{"compound": "4H-SiC(0001), with one OH on each top Si atom", "system": "ordered monolayer of the silanetriol C6H3F5O3Si (O-H* + R-Si(OH)3 → O-Si(OH)2R* + H2O, R = pentafluorophenyl), 4.07 molecules per nm², 2 per cell", "method": "BEEF-vdW on rev-vdW-DF2 geometries", "remark": "not checked against measurements; on the hexagonally stacked one of this polytype's two terraces; the silanes aren't cross-linked", "per-molecule reaction energy ΔEr (from the uncoated surface and gaseous reactant, ΔEr < 0 favorable) [eV]": 0.66}
{"compound": "bare (110)-oriented tantalum surface", "system": "ordered monolayer of the alcohol C10H5F17O (R-OH → RO* + ½ H2, R = 1H,1H,2H,2H-perfluorodecyl), molecular coverage 3.26 nm⁻², 1 per periodic cell", "method": "r2SCAN+rVV10 on rev-vdW-DF2 geometries", "remark": "not checked against measurements", "per-molecule reaction energy ΔEr (from the uncoated surface and gaseous reactant, ΔEr < 0 favorable) [eV]": -3.34, "work function of the bare surface [eV]": 5.00}
{"compound": "adsorbate-free wurtzite-structure ZnO(10-10)", "system": "ordered monolayer of the phosphonic acid C6H2F5O3P (R-PO(OH)2 → RPO3H* + H*, R = pentafluorophenyl, H* on a surface anion), molecular coverage 3.98 nm⁻², 2 per periodic cell", "method": "rev-vdW-DF2", "remark": "not checked against measurements; protons moved, so the layer isn't quite the equation's product", "per-molecule reaction energy ΔEr (from the uncoated surface and gaseous reactant, ΔEr < 0 favorable) [eV]": -3.20, "ΔE_rxn per unit area (vs uncoated surface + gas, negative if exothermic) [eV/nm²]": -12.7}
{"compound": "bare (111)-oriented silver surface", "system": "ordered monolayer of the carboxylic acid C12H24O3 (R-COOH → RCOO* + ½ H2, R = 11-hydroxyundecyl), molecular coverage 4.63 nm⁻², 1 per periodic cell", "method": "BEEF-vdW on rev-vdW-DF2 geometries", "remark": "not checked against measurements", "per-molecule reaction energy ΔEr (from the uncoated surface and gaseous reactant, ΔEr < 0 favorable) [eV]": -0.72, "work function of the bare surface [eV]": 4.65}